Simulation summary

Crystal  Symmetry  experiment  Method  Result
Cs2AgNp3S8  P1  -  r2SCAN+rVV10  nearest neighbours (Ag–S) 2.59 Å; nearest neighbours (Np–S) 2.59 Å; nearest neighbours (Cs–S) 3.41 Å
F<sub>12</sub>IrSbXe  Cc  -  HSE06 hybrid DFT  sizes of the largest moments within atomic spheres (Ir) 0.91 μB; sizes of the largest moments within atomic spheres (F) 0.19 μB
PS<sub>2</sub>Sc<sub>3</sub>  P-3m1  -  r2SCAN meta-GGA  nearest neighbours (Sc–P) 2.60 Å; nearest neighbours (Sc–S) 2.61 Å
Al<sub>8</sub>V<sub>5</sub>  Fmm2  -  r2SCAN meta-GGA  electrons per atom (filled shells, V 3d) 4.0; band centre from the Fermi level (filled shells, V 3d) -1.51 eV; electrons per atom (filled shells, Al 3p) 2.3; band centre from the Fermi level (filled shells, Al 3p) -3.50 eV
FeIrO<sub>6</sub>Tl  P312  -  r2SCAN+U  formation energy -1.03 eV per atom
Pd<sub>5</sub>Pt<sub>6</sub>Ta  Immm  -  r2SCAN meta-GGA  elastic constant (C44) 99.0 GPa; elastic constant (C55) 113 GPa; elastic constant (C66) 93.5 GPa
La<sub>2</sub>MoO<sub>6</sub>Zn  P-1  -  r2SCAN+U  quadrupole coupling size (Zn) 8.03 MHz; highest NQR line (Zn) 2.14 MHz; field gradient Vzz (Mo) -9.89 ×10²¹ V/m²; field gradient's asymmetry (Mo) 0.14; quadrupole coupling size (Mo) 5.26 MHz; highest NQR line (Mo) 1.57 MHz
Ba<sub>2</sub>In<sub>2</sub>PSb<sub>2</sub>  P-1  -  r2SCAN+rVV10  resistivity times mean free path along worst axis 286 ×10⁻¹⁶ Ω m²
FeTaO4  C2/m  FeTaO4 (P42/mnm): ordered moment = 2.96 μB (for Fe, 77 K)  HSE06 hybrid DFT  sizes of the largest moments within atomic spheres (Fe) 3.96 μB; sizes of the largest moments within atomic spheres (O) 0.10 μB
Rh<sub>2</sub>Sc<sub>3</sub>Zn  P4/mmm  -  r2SCAN meta-GGA  nearest neighbours (Sc–Rh) 2.77 Å; nearest neighbours (Sc–Zn) 2.88 Å
RbLaCo2Cl8  R-3  -  r2SCAN+U+rVV10 shifted to the HSE06 gap  refractive index at 589 nm (across c) 1.76; refractive index at 589 nm (along c) 1.79
NbTe5  Cmcm  -  r2SCAN+rVV10  formation energy -0.26 eV per atom